| Formula | Space group | System | Functional | Remark | Result |
|---|---|---|---|---|---|
| MgZnCdSeTe2 | C2 | - | r2SCAN | - | CBM effective mass 0.14 m_0 |
| BaMgOS | P63mc | - | PBEsol+U | without LO-TO splitting | highest Γ-point phonon frequency 631 cm^-1 |
| InFeB2O6 | R-3 | uniaxial [11-20] strain of -2% | HSE06 | not the ground state | cell volume per atom 10 A^3/atom |
| CaZnOTe | P63mc | - | r2SCAN | - | E_f -1.8 eV/atom |
| Y4FeRuNi2 | I4/mmm | -2.25% biaxial strain in the (110) plane | LDA | - | electronic DOS in a window of about ±0.2 eV centered on the Fermi energy 0.521 states/eV per atom |
| bismuth oxytelluride | I4/mmm | (110) biaxial strain, ε∥ = +1.6%, ε⊥ = 0 | MACE-MPA-0 (machine-learned potential) | without LO-TO splitting | highest Γ-point phonon frequency 395 cm^-1 |
| CdHgIn2F10 (cadmium mercury indium fluoride) | P-1 | - | DD-r²SCANH | - | calculated direct band gap 7.028 eV |
| NaScS2 | P-3m1 | - | GW (G₀W₀@HSE06) | - | calculated energy band gap 3.7 eV |
| BeGa2Te3Se | P1 | - | r2SCAN | - | hole effective mass (harmonic mean over directions) 0.285 m_0; maximum phonon frequency at Γ (simulation cell) 457.3 cm^-1 |
| CaPt3Si | I4mm | - | PBEsol | - | E_f -0.9 eV/atom |
| CaMn2Bi2 intermetallic | I4/mmm | P = 0.5 GPa | optB86b-vdW | - | net magnetic moment μ 0.0 μ_B/atom |
| CaGeTe2 | R-3m | P = 3 GPa | r2SCAN | - | static relative permittivity 46 |
| AuTe2S | Cm | - | optB88-vdW | doubtful: it includes the strain energy of another functional's geometry | E_f 0.1 eV/atom |
| NaMgAs (sodium magnesium arsenide) | P4/nmm | - | evGW0@r²SCAN | - | calculated energy band gap 2.3 eV |
| ZrVAl2 intermetallic | P4/mmm | - | HSE06 | - | single-crystal elastic constant C33 181.3 GPa; single-crystal elastic constant C44 118.4 GPa; Poisson's ratio (Hill) 0.266; speed of sound (longitudinal, polycrystalline) 6.715 km/s; vt (polycrystal) 3.790 km/s; ΘD (elastic) 493.2 K |
| HfNbGaC (hafnium niobium gallium carbide) | P-3m1 | - | SevenNet-l3i5 (machine-learned potential) | - | E_f -0.7 eV/atom |